Computed values

compound  space group  system  functional  result
SrCa7Ni4  P1  -  HSE06 hybrid DFT  density of states within about 0.4 eV of the Fermi level 0.552 states/eV per atom
YHfZr6Cu4  I4mm  -  DFT (PBEsol)  density of states within about 0.4 eV of the Fermi level 0.691 states/eV per atom; shear modulus (Hill average) 48.73 GPa; Young's modulus (Hill average) 127.4 GPa; elastic constant C11 158.3 GPa; elastic constant C12 85.63 GPa; elastic constant C13 87.52 GPa
TiNi5Cu10  Cmmm  -  vdW-DF  density of states within about 0.4 eV of the Fermi level 0.724 states/eV per atom
MnGaGe  P4/nmm  FM state  AM05  density of states within about 0.4 eV of the Fermi level 0.588 states/eV per atom; spin polarisation near the Fermi level -1.37 %
Ti4CdAu  Pmmn  -  AM05  density of states within about 0.4 eV of the Fermi level 0.912 states/eV per atom
BaIn2  P6/mmm  -  r2SCAN+SOC  density of states within about 0.4 eV of the Fermi level 0.605 states/eV per atom
Zr8Rh2FeNi  P4212  -  SG4  density of states within about 0.4 eV of the Fermi level 1.221 states/eV per atom
TiZr5N5  C2/m  -  r2SCAN meta-GGA  density of states within about 0.4 eV of the Fermi level 0.412 states/eV per atom